Simulation summary

We ran LAK on Ni3Ti-type ZrPt₃ (r²SCAN geometry) and found that its average carrier speed at the Fermi level is 6.07 ×10⁵ m/s.
We ran transition-state theory on r2SCAN+rVV10 on one Ne atom in non-crystalline AlN (at the migration bottleneck of one model cell, inside a ring containing 4 Al and 4 N, centre 1.85 Å from the nearest atom of the guest-free glass, minimum guest–host distance 1.99 Å (Ne–Al)) (remark: not checked against measurements; a learned potential made the glass; bonds of the glass change; uncertain by an order of magnitude or more; a real film may be far more permeable) and found that its common logarithm of that cell's permeation coefficient in mol/(m s Pa) for a dilute gas at 25 °C is -82.8, its common logarithm of that cell's permeation coefficient in mol/(m s Pa) for a dilute gas at 200 °C is -57.5 and its common logarithm of that cell's permeation coefficient in mol/(m s Pa) for a dilute gas at 400 °C is -44.7.
When C15 Al₂Y ((110) surface orientation, [11̄0] transport direction, no grain boundaries, purely diffuse surface scattering) is calculated with r2SCAN + a Boltzmann size-effect model (remark: not checked against measurements; its bulk resistivity comes from a calculation that missed its lab check), the resistivity of a 5 nm wide square wire at 295 K is 60.2 uOhm cm, the resistivity of a 10 nm wide square wire at 295 K is 44.8 uOhm cm and the resistivity of a 20 nm wide square wire at 295 K is 36.4 uOhm cm.
We ran r2SCAN meta-GGA on Ni interstitial in carbon-doped oxide (SiCOH) with CH3:Si = 2:3 (charge state +1, averaged over cells) (remark: the glass is a bond-switching model) and found that its Q_Bader(Ni) at the saddle point of the migration path is 0.76 e, its M_tot at the migration TS is 1 μ_B, its nearest-neighbor distance of Ni at the transition state of migration is 1.93 angstrom and its glass strain energy at the top of the migration barrier is 0.63 eV.
We ran CCSD(T) with measured sublimation enthalpies and rev-vdW-DF2's formation energy of the solid on the reaction 2 Ru(CO)5(g) + 3 SiH4(g) → Ru2Si3(s) + 10 CO(g) + 6 H2(g) and found that its ΔH_298K for the reaction is -0.21 eV.
We ran r2SCAN+rVV10 on SnCl₄/β-Si₃N₄(0001) with 6.0 NH₂ and 6.0 NH per nm² (undissociated, 0.67 molecules/nm²) (remark: not checked against measurements) and found that its energy of adsorption, negative when adsorption is favorable is -1.17 eV.
When YRh₂Ge₂ (#139) (r²SCAN geometry) is calculated with HSE06 hybrid DFT, the product of bulk resistivity and electron mean free path for current along a, with constant mean free path is 23.1 ×10⁻¹⁶ Ω m², the ρ₀λ product along c (constant mean free path approximation) is 11.7 ×10⁻¹⁶ Ω m² and the resistivity times electron mean free path (same λ for all states, from the directional mean of the conductivity) is 17.4 ×10⁻¹⁶ Ω m².
When the gas-phase DEA channel MoO(OH)₂ + e⁻ → MoO(OH) + OH⁻ is calculated with CCSD(T)//ωB97X-D3(BJ) (remark: not checked against measurements; some of this molecule's thresholds have a large triples correction; a ground state's spin is unsure), the thermochemical onset at 0 K is 2.58 eV.
When the Σ83 (119)[1-10] symmetric tilt grain boundary in fluorite NiSi2 is calculated with RPBE (remark: not checked against measurements), the GB energy is 0.766 J/m^2.
When Cl_O in a-Ga₂O₃ (O site with original O–Ga bond lengths of 1.86, 1.94, 2.05 and 2.08 Å, E_F at the CBM, referenced to ½Cl₂ and ½O₂) is calculated with HSE06 hybrid DFT (remark: a learned potential made the glass; not checked against measurements; one site in one model; the ion has left its site, so it's more like an interstitial near a neutral vacancy; includes a lasting rearrangement of the glass), the defect formation energy, q = -1 is 3.09 eV.
We ran HSE06 on r2SCAN geometries on a Zn atom (bonded to 4 O; 3.78 Å from the defect) at an O vacancy holding one H (charge +1; as H on metal; the missing O was bonded to 1 In, 1 Ga and 2 Zn; nearest metals Zn at 2.0 Å, Zn at 2.0 Å, In at 2.2 Å, Ga at 2.5 Å and Zn at 3.4 Å) in amorphous In-Ga-Zn oxide (In:Ga:Zn = 1:1:2) (remark: such values missed their lab check; a learned potential made the glass) and found that its C_Q(⁶⁷Zn) is -20.6 MHz.
When nickel monosilicide (#62) (Si-rich by 0.2 at.%) is calculated with r2SCAN + dilute-defect thermodynamics (remark: this method missed its lab check on diffusion in compounds; a lower path may exist), the Q_eff (Ni vacancy, ∥ c, 300 °C), formation plus migration is 2.67 eV, the effective activation energy for diffusion along c via the Ni antisite-vacancy pair at 300 °C (formation + migration) is 8.49 eV, the effective activation energy for diffusion along c via the Si antisite-vacancy pair at 300 °C (formation + migration) is 2.23 eV and the effective diffusion activation energy parallel to c at 300 °C, divacancy mechanism, including formation and migration terms is 3.51 eV.